DFT results

HISS + transition-state theory with r²SCAN prefactors gives interstitial H in amorphous In-Si oxide (In:Si = 14:1) (152-atom sample no. 4) (remark: a learned potential made the glass; the activation energy is too high, to judge by measurements on In-Ga-Zn oxides) an activation energy of the defect diffusion coefficient, charge +1, 100–400 °C of 1.11 eV and a log10 of the diffusion pre-exponential factor D$_{0}$ in cm²/s, charge state +1, 100 to 400 °C of -1.2.
transition-state theory with Eckart tunneling on ωB97M-V//ωB97X-D3(BJ) gives the exchange reaction WO$_{2}$Cl$_{2}$(g) + BBr$_{3}$(g) → WO$_{2}$BrCl(g) + BBr$_{2}$Cl(g) (remark: not checked against measurements) a decadic logarithm of the reaction rate constant in cm³ per molecule per second at 100 °C in the high-pressure limit of -19.9, a decadic logarithm of the reaction rate constant in cm³ per molecule per second at 200 °C in the high-pressure limit of -19.0, a decadic logarithm of the reaction rate constant in cm³ per molecule per second at 300 °C in the high-pressure limit of -18.3 and a decadic logarithm of the reaction rate constant in cm³ per molecule per second at 400 °C in the high-pressure limit of -17.9.
HSE06 hybrid DFT predicts that a vanadium-for-In substitution in ordered In$_{0.125}$Al$_{0.875}$N (No. 8) (atomically ordered alloy) has a r$_{min}$(V–N), charge state q = +2 of 1.80 Å, an off-center displacement of V (charge state +2) of 0.02 Å, a r$_{min}$(V–N), charge state q = +1 of 1.86 Å, an off-center displacement of V (charge state +1) of 0.04 Å, a r$_{min}$(V–N), charge state q = 0 of 1.95 Å and an off-center displacement of V (charge state 0) of 0.04 Å.
optB88-vdW//rev-vdW-DF2 gives an adlayer of RhCp on Rh(100) (1.16 nm² cell) (remark: not checked against measurements; at best metastable in rev-vdW-DF2) an average formation energy per adsorbate with respect to solid Rh, CH$_{4}$ gas and H$_{2}$ gas, 5.2 adsorbates/nm² of 5.23 eV.